At the r²SCAN+rVV10 level, YAu3P2 (P-3m1) shows a volume of 19 Å^3/atom.
According to r²SCAN+rVV10, monoclinic Bi4Al3Ta3 (P2_1/c) has a volume of 25 Å^3/atom.
According to r²SCAN, CoRu3Ga4 (P4/mmm) has a volume of 13 Å^3/atom.
According to r²SCAN, triclinic Sc3O4 (P-1) has a volume of 13 Å^3/atom.
According to r²SCAN+U, orthorhombic GaIn3Fe6MnGeO18 (Pnn2) has a volume of 11 Å^3/atom.
According to r²SCAN, orthorhombic PtZnBaTe3 (Pnma) has a volume of 31 Å^3/atom.
According to r²SCAN+rVV10, triclinic Sn2SiTe6 (P-1) has a volume of 32 Å^3/atom.
According to r²SCAN, monoclinic GaCaSb2 (P2_1/m) has a volume of 27 Å^3/atom.